Calculated properties

monoclinic Ga2HgS2Se2 in C2, P = 2 GPa | DFT (r2SCAN) | volume: 23.4 Å³/atom
SnSiO4 in P2/c | DFT (r2SCAN) (remark: doubtful) | hole mass (harmonic mean over directions): 2.040 m_e
orthorhombic W2Ti2CN3 in Pmm2 | DFT (r2SCAN) | formation energy: -0.73 eV/atom
cubic gallium vanadate in F-43m | TM | formation energy: -2.06 eV/atom
In3GaP2Sb2 in Pmm2 | optPBE-vdW | volume: 30.0 Å³/atom
triclinic GaPTe2Se2 in P1 | LDA+SOC | hole mass (harmonic mean over directions): 0.309 m_e
tetragonal Cu2TaMg in P4/mmm | DFT (PBEsol) | elastic constant C13: 105.0 GPa | elastic constant C33: 139.5 GPa | elastic constant C44: 93.84 GPa | Drude plasma energy (mean over directions): 6.431 eV | Drude plasma energy (in the basal plane): 6.974 eV | Drude plasma energy (along c): 5.178 eV
cubic RhNaCs2F6 in Fm-3m, (001) plane strained biaxially by +1.5% | DFT (LDA) | energy relative to the unstrained cell: 1.926 meV/atom | mean in-plane stress, positive in tension: 1.357 GPa
AgZn3 in I4/mmm | HSE03+SOC | theoretical band gap: 0.00 eV; vs measured: Ag0.25Zn0.75 (alloy, P63/mmc): band gap = 0 eV (a metal, no gap)
InGa3P3Sb in R3m | r2SCAN+SOC (remark: doubtful: it includes the strain energy of another functional's geometry) | formation energy: -0.30 eV/atom
hexagonal GaTi4O2S in P-6m2 | MACE-MPA-0 (machine-learned potential) (remark: doubtful: it relaxed to a cell whose proportions differ from the given one's by over 8%; without LO-TO splitting) | highest zone-center phonon frequency: 373 cm-1
rhombohedral MgCu5 in R32 | r2SCAN+SOC | formation energy: 0.00 eV/atom
Ti2Si in Immm | DFT (LDA) | theoretical band gap: 0.00 eV
orthorhombic CuV2S4 in Imm2, P = 5 GPa | DFT (r2SCAN) | volume: 17.1 Å³/atom
cubic lead(II) oxide in P213, in the unit cell of SnO | DFT (r2SCAN) | theoretical band gap: 2.47 eV; vs measured: unstrained PbO (phase not stated): band gap = 2.8 eV
rhombohedral WTi4 in R-3m | DFT (PBEsol) | density of states within about 0.2 eV of the Fermi level: 1.371 states/eV per atom